Calculated properties

Cd3SnZn2 [#123] | DFT-HSE06 | heat of formation 0.1 eV atom⁻¹
CdSiBr6 [R-3] | r2SCAN+rVV10 | heat of formation -0.9 eV atom⁻¹